{"compound": "TiAlRu", "space_group": "Pmma", "method": "r2SCAN+D3(BJ)-ATM", "formation energy [eV atom⁻¹]": -0.51}
{"compound": "SrBiSbB2O7", "space_group": "R3", "method": "GGA-PBEsol", "formation energy [eV atom⁻¹]": -2.15}
{"compound": "Y2ZnIn", "space_group": "Imm2", "method": "HSE", "remark": "doubtful: it includes the strain energy of another functional's geometry", "formation energy [eV atom⁻¹]": -0.42}
{"compound": "Nb2MoSe8", "space_group": "C2/m", "method": "GGA-PBEsol", "formation energy [eV atom⁻¹]": -0.21}
{"compound": "Ag4Ba2SrCaBi4", "space_group": "C2/m", "method": "r²SCAN", "formation energy [eV atom⁻¹]": -0.73}
{"compound": "FePt6Cd", "space_group": "P4/mmm", "method": "rSCAN", "remark": "doubtful: it includes the strain energy of another functional's geometry", "formation energy [eV atom⁻¹]": -0.26}
{"compound": "W2Mo2CrC5", "space_group": "Amm2", "method": "LDA", "remark": "doubtful: it includes the strain energy of another functional's geometry", "formation energy [eV atom⁻¹]": -0.16}
{"compound": "CuAsTe", "space_group": "Pbcn", "method": "PET-OMat-S (machine-learned potential)", "formation energy [eV atom⁻¹]": -0.04}
{"compound": "Ru3GaGe2", "space_group": "P63/mmc", "method": "HSE", "remark": "doubtful: it includes the strain energy of another functional's geometry", "formation energy [eV atom⁻¹]": -0.06}
{"compound": "La4Pd5In", "space_group": "P4/mmm", "method": "r2SCAN+SOC", "formation energy [eV atom⁻¹]": -0.71}
{"compound": "Ir4Rh4Zn4MgAl3", "space_group": "P-42m", "method": "GGA-PBEsol", "formation energy [eV atom⁻¹]": -0.58}
{"compound": "Fe6Pd5Ni", "space_group": "Immm", "method": "PET-OMat-S (machine-learned potential)", "formation energy [eV atom⁻¹]": -0.05}
{"compound": "Ca3MgGe4O12", "space_group": "Pm", "method": "r²SCAN", "remark": "doubtful: it includes the strain energy of another functional's geometry", "formation energy [eV atom⁻¹]": -2.43}
{"compound": "Mn2P", "space_group": "P63/mmc", "method": "TM", "formation energy [eV atom⁻¹]": -0.24}
{"compound": "Ta2Nb3Pt", "space_group": "Cmmm", "method": "HSE", "formation energy [eV atom⁻¹]": -0.27}
{"compound": "ZrMo2C2", "space_group": "Immm", "method": "GGA-PBEsol", "formation energy [eV atom⁻¹]": -0.43}
{"compound": "TaMoSi", "space_group": "P-62m", "method": "GGA-PBEsol", "formation energy [eV atom⁻¹]": -0.58}
{"compound": "W2S3Se", "space_group": "R3m", "system": "R3m configuration, 20% heteroatomic pairs", "method": "r2SCAN+D3(BJ)", "formation energy [eV atom⁻¹]": -0.89}
{"compound": "ZrSi5N8", "space_group": "F-43m", "method": "SevenNet-0+D3(BJ) (machine-learned potential)", "formation energy [eV atom⁻¹]": -1.05}
{"compound": "Cd2SnGeP4", "space_group": "P1", "method": "GGA-PBEsol", "formation energy [eV atom⁻¹]": -0.04}
{"compound": "Ta4V5", "space_group": "I4/mmm", "method": "r2SCAN-L", "remark": "doubtful: it includes the strain energy of another functional's geometry", "formation energy [eV atom⁻¹]": 0.04}
{"compound": "In6S2OSe6", "space_group": "Imm2", "method": "HSE", "formation energy [eV atom⁻¹]": -0.70}
{"compound": "Mg7Ga", "space_group": "P-6m2", "method": "SCAN", "formation energy [eV atom⁻¹]": -0.04}
{"compound": "SrAgSn", "space_group": "P-62m", "method": "r²SCAN", "formation energy [eV atom⁻¹]": -0.46}
{"compound": "Cs2NaRhF6", "space_group": "Fm-3m", "method": "WC", "formation energy [eV atom⁻¹]": -2.64}
{"compound": "V2MoSe6", "space_group": "P1", "system": "P1 order", "method": "LDA", "remark": "doubtful: it includes the strain energy of another functional's geometry", "formation energy [eV atom⁻¹]": -0.66}
{"compound": "Rb4ZnCdPbSn", "space_group": "Cm", "method": "MACE-MPA-0 (machine-learned potential)", "formation energy [eV atom⁻¹]": -0.13}
{"compound": "Mg5RhAg", "space_group": "P4/mmm", "method": "HSE", "formation energy [eV atom⁻¹]": -0.25}
{"compound": "TaSn2S6", "space_group": "R-3", "method": "HSE", "remark": "doubtful: it includes the strain energy of another functional's geometry", "formation energy [eV atom⁻¹]": -0.61}
{"compound": "CdHgZn2Te2Se2", "space_group": "P1", "method": "r²SCAN", "formation energy [eV atom⁻¹]": -0.56}
{"compound": "Hf2W2C3", "space_group": "C2/m", "method": "RPA@r2SCAN", "formation energy [eV atom⁻¹]": -0.58}
{"compound": "LiCa4TaNb2O12", "space_group": "I4/mmm", "method": "MACE-MPA-0 (machine-learned potential)", "formation energy [eV atom⁻¹]": -2.85}